Experimentally, MoAl5 (phase not stated) has a density of 3.981 g/cm³ (X-ray). r²SCAN predicts that MoAl5 in P-62m has a ρ_calc of 4.181 g/cm³, an average nearest-neighbor distance of 2.712 Å, a lattice constant a of 4.773 Å, a lattice parameter c of 4.647 Å and a mean Mo-site bond distance (CN = 12) of 2.772 Å. r²SCAN gives Sc2Pd3Pt in R-3m a lowest zone-center optical phonon frequency (negative if imaginary) of -71.32 1/cm. rev-vdW-DF2 predicts that Sn7Se5Te2 in R-3m (+6.75% shear strain between [11-20] and [0001]) has an energy relative to the unstrained structure of 18.39 meV per atom and a shear stress of 2.910 GPa. Experiment gives unstrained SrO (NaCl structure, Fm-3m) a smallest direct gap of 5.79 eV (2 K, at X). HSE06 gives rock-salt SrO in Fm-3m (+2.25% uniaxial strain along [001], other dimensions held) a theoretical direct gap Eg,dir of 4.832 eV.